DFT results

formula & space group & case & method & remark & result \\
\hline
Rh self-diffusion along the coherent interface of Rh(111) with Ru(0001) & - & surface cell ratio 1:1, misorientation 0°, Ru strain ε1 = -0.6%, ε2 = -0.6% & DFT-r2SCAN & this method missed its lab check; an idealized interface & total activation energy for diffusion along [$\bar{1}$01] 3.64 eV; total activation energy for diffusion along [1$\bar{2}$1] 3.64 eV; activation energy difference relative to bulk diffusion, along the easiest direction -0.07 eV \\
ZrO$_2$ with the monoclinic P21/c structure and dual cation substitution by In (12.5%) and Ta (12.5%) & - & relaxed lattice parameters and positions (zero stress), one Zr$_{24}$In$_4$Ta$_4$O$_{64}$ SQS, no configurational averaging & HSE06 on r²SCAN+rVV10 geometries & not checked against measurements & energy of the highest filled state with respect to the polar Pca2_1 phase's, with the anions as the alignment reference -0.01 eV; CBM relative to the polar Pca21 phase's CBM, anion-aligned -0.29 eV \\
aminated m-HfO$_2$(001) (3.8 μ-NH$_2$ and 3.8 μ-OH per nm²) & - & reaction N-H* + SiMe3(NMe2) → N-SiMe3* + HNMe2 (SiMe3(NMe2) = (dimethylamino)trimethylsilane), 1.06 nm² supercell, gas pressure 10 Pa & transition-state theory on ωB97M-V//r²SCAN+rVV10 & r2SCAN+rVV10 missed its lab check on sticking probabilities; a lower path may exist; the slab has a lower form & log₁₀ of the net reaction rate per surface site (s⁻¹) at 150 °C, side reactions ignored -13.1; log₁₀ of the net reaction rate per surface site (s⁻¹) at 250 °C, side reactions ignored -11.1; log₁₀ of the net reaction rate per surface site (s⁻¹) at 350 °C, side reactions ignored -9.7; log₁₀ of the net reaction rate per surface site (s⁻¹) at 450 °C, side reactions ignored -8.7 \\
Ta$_2$C & P$\bar{3}$m1 & Cu in solid solution, chemical potentials bounded by the elemental phases or spontaneous vacancy formation, competing compounds not considered & RPBE on r²SCAN geometries & the same calculation in r2SCAN missed its lab check & Ta-rich equilibrium activation enthalpy of diffusion via V_Ta, with its most stable site as the zero of energy 7.37 eV; C-rich equilibrium activation enthalpy of diffusion via V_Ta, with its most stable site as the zero of energy 6.38 eV \\